Mg₄NaSb₃ (R3̄m, #166) by PBEsol => theoretical bandgap 0.6 eV
TaPd2P2 (P-3m1), on the lattice of ZrPd2P2 by M11-L => theoretical bandgap 0.0 eV
MoWGe4 (Cmmm) by HSE06 => theoretical bandgap 0.0 eV
C₆Si₃TaTi₂ (P3m1, #156) by HSE06 => theoretical bandgap 0.0 eV
AgOSY (R3̄m, #166), at the lattice parameters of YAgOSe by DSH+SOC => theoretical bandgap 2.3 eV
BaSbAs (Amm2), at 1.5 GPa by vdW-DF => theoretical bandgap 0.0 eV
Ag2ZnGeTe4 (I-4) by AM05 (remark: doubtful: the gap is so narrow that the bands may be crossed or inverted) => theoretical bandgap 0.0 eV
BBiS₄Sr (C2/m, #12), (100) biaxial strain, ε = -1.2% by rev-vdW-DF2 => theoretical bandgap 1.8 eV